When the surface reaction Al(N(CH₃)₂)3F(ads) → Al(N(CH₃)₂)3(ads) + F(ads) on aluminum-terminated γ-TiAl(110) is calculated with harmonic transition-state theory on r2SCAN+rVV10//rev-vdW-DF2 (remark: the same calculation in rev-vdW-DF2 missed its lab check on barriers; the slab's lower magnetic state isn't used), the 200 °C forward rate constant, log10(k/s⁻¹) is 6.9, the 300 °C forward rate constant, log10(k/s⁻¹) is 8.1, the 400 °C forward rate constant, log10(k/s⁻¹) is 9.0 and the log10 of the site-normalized backward rate constant in s⁻¹ at unit coverages, 300 °C is 8.8. When an H atom (neighbours Zn at 1.74 Å (which has 4 O), In at 1.85 Å (4 O); nearest O at 2.42 and 2.50 Å) at an O vacancy holding one H (charge -1; as H on metal; the missing O was bonded to 2 Ga and 1 Zn; nearest metals Zn at 1.4 Å, Ga at 1.4 Å, Ga at 2.0 Å, Zn at 3.4 Å and Zn at 3.7 Å) in melt-quenched amorphous InGaZnO₄ (quench rate 3 K/ps) is calculated with HSE06 on r2SCAN geometries (remark: such values missed their lab check, which had only other elements; a learned potential made the glass; it may ionize in a larger cell; metals trap two of the electrons, and in HSE06 such forms are almost never as stable as charge +1; the sign means little, as η is near 1), the ²H quadrupole coupling constant C_Q is 0.040 MHz and the electric-field-gradient (EFG) asymmetry η is 0.92. When a C atom (bonded to 3 H and N; one of 6 alike) of intact adsorbed HfCp(NMe2)3 on clean RuAl(110) (at a coverage of 1.00/nm²) is calculated with PBEsol ΔSCF on r2SCAN+rVV10 geometries (remark: its lab check passed, but had no case like this; partly dissociated, with a bond stretched by over 18%; at best metastable, as a reacted form is lower), the Fermi-referenced C 1s XPS binding energy calibrated to a single measured peak is 285.44 eV. When Ir/Ir(111), single adatom at a B-type step with alternating Ir and In edge atoms is calculated with transition-state theory on PBEsol with r2SCAN+rVV10's prefactor (remark: the same calculation in r2SCAN+rVV10 missed its lab check on barriers; the adatom is metastable, as it's lower once it enters or rearranges the surface; the added element's arrangement is assumed), the terrace hopping rate per path at 25 °C is 930000 s⁻¹, the terrace hopping rate per path at 100 °C is 1.8e+07 s⁻¹, the terrace hopping rate per path at 250 °C is 5e+08 s⁻¹ and the terrace hopping rate per path at 400 °C is 3.2e+09 s⁻¹.